Computed values

With GGA-PBEsol, we obtain for gallium orthoarsenate [Cmmm, orthorhombic] (remark: doubtful) a ⟨ε$_{∞}$⟩ of 4.730 and a direction-averaged n(0) of 2.175.

Calculations on Ca$_{2}$AsF [Pmmn, orthorhombic] with SevenNet-l3i5 (machine-learned potential) yield a Θ$_{D}$ (elastic) of 342.1 K.

With GGA-PBEsol, we obtain for Mg$_{4}$Cd$_{2}$TeSe$_{5}$ [P1, triclinic] (uniaxial strain ∥ [001]: -2%) a volume per atom of 27.7 Å3/atom.

Calculations on ordered Ga$_{0.625}$Al$_{0.375}$P [P3m1, trigonal] with r²SCAN yield a density of 3.449 g/cm³, a mean nearest-neighbour distance of 2.363 angstrom, a lattice constant a of 3.852 angstrom, a c-axis length of 25.38 angstrom and an average nearest-neighbor distance at the 4-coordinate P site of 2.366 angstrom.